Calculated properties

When Na3GdB2O6 [P21/c, monoclinic] is calculated with DFT-r2SCAN, the isochoric specific heat at 298 K is 0.616 J/(g K). We ran DFT-r2SCAN on Cs2ZrO3 [Cmcm] and found that its isochoric specific heat at 298 K is 0.317 J/(g K). When MnCaSiO4 [Pnma, orthorhombic] is calculated with r2SCAN+U, the isochoric specific heat at 298 K is 0.674 J/(g K). We ran r2SCAN+U on MoY2O5 [Pnma, orthorhombic] and found that its isochoric specific heat at 298 K is 0.438 J/(g K). When Lu2(SO4)3 [R-3c] is calculated with DFT-r2SCAN, the isochoric specific heat at 298 K is 0.431 J/(g K). We ran r2SCAN+rVV10 on K3BS3 [P21/c, monoclinic] and found that its isochoric specific heat at 298 K is 0.678 J/(g K). When TiIn2MgO6 [R3, rhombohedral] is calculated with DFT-r2SCAN, the isochoric specific heat at 298 K is 0.481 J/(g K). When defect chalcopyrite Al2HgTe4 is calculated with r2SCAN+rVV10, the isochoric specific heat at 298 K is 0.215 J/(g K). We ran DFT-r2SCAN on ScAgSi2O6 [C2/c, monoclinic] and found that its isochoric specific heat at 298 K is 0.557 J/(g K). When HfSrGe2O7 [C2, monoclinic] is calculated with DFT-r2SCAN, the isochoric specific heat at 298 K is 0.391 J/(g K). We ran DFT-r2SCAN on lanthanum dititanate [C2/m, monoclinic] and found that its isochoric specific heat at 298 K is 0.441 J/(g K). We ran DFT-r2SCAN on SrCaO4 [C2, monoclinic] and found that its isochoric specific heat at 298 K is 0.639 J/(g K). When TiSc2CaO6 [R3, rhombohedral] is calculated with DFT-r2SCAN, the isochoric specific heat at 298 K is 0.697 J/(g K). We ran DFT-r2SCAN on Ga2Li2GeS6 [Fdd2, orthorhombic] and found that its isochoric specific heat at 298 K is 0.582 J/(g K). When Cr4Co3LaO12 [Im-3, cubic] is calculated with r2SCAN+U, the isochoric specific heat at 298 K is 0.511 J/(g K). We ran r2SCAN+rVV10 on CoPt3O8 [R-3m] and found that its isochoric specific heat at 298 K is 0.267 J/(g K). When Sr6CaZrB6O18 [R-3, rhombohedral] is calculated with DFT-r2SCAN, the isochoric specific heat at 298 K is 0.540 J/(g K). We ran r2SCAN+U on CrNb3(PO4)6 [R3] and found that its isochoric specific heat at 298 K is 0.601 J/(g K). We ran r2SCAN+U on MnSO4·H2O [C2/c, monoclinic] and found that its isochoric specific heat at 298 K is 0.768 J/(g K). We ran r2SCAN+rVV10 on RbEu2Br5 [I4/mcm] and found that its isochoric specific heat at 298 K is 0.249 J/(g K). We ran DFT-r2SCAN on RuP3O9 [P-1, triclinic] and found that its isochoric specific heat at 298 K is 0.584 J/(g K). We ran DFT-r2SCAN on V2SnBaO8 [P-3, trigonal] and found that its isochoric specific heat at 298 K is 0.456 J/(g K). When Ba2MgZrSe5 [Cmc21] is calculated with r2SCAN+rVV10, the isochoric specific heat at 298 K is 0.274 J/(g K). We ran DFT-r2SCAN on AgSm3SiS7 [P63, hexagonal] and found that its isochoric specific heat at 298 K is 0.332 J/(g K).